Computed values

crystal	space group	case	theory	result
Al3NbO7	Cmcm, #63	-	B3LYP	calculated E_gap 2.78 eV
CaZr2Ni2	I4/mmm, #139	lattice parameters set to CaZr2Ir2 values	HISS	near-Fermi-level density of states (DOS, window half-width ≈ 0.2 eV) 0.418 states/eV per atom